OFR2 run on ordered Sn₀.₁Ge₀.₉ (space group Cm) (remark: doubtful: it includes the strain energy of another functional's geometry) finished: E_form = 0.02 eV/atom
PET-OMat-S (machine-learned potential) run on NaRhTe2 (space group R-3m) finished: elastic tensor component C44 = 10.46 GPa, Poisson's ratio (Hill) = 0.305, longitudinal wave speed c_L in a polycrystal = 2.833 km/s, shear sound speed (polycrystalline) = 1.500 km/s, elastic-constant Debye temperature T_D = 168.6 K
PBEsol run on Mg₄Pt₃AuGa₂ (space group C2), +3% biaxial strain in the (001) plane, other dimensions held finished: calculated band gap = 0.00 eV
optPBE-vdW run on Hf5Pt3 (space group P-4m2) finished: volume = 19.0 Å³ per atom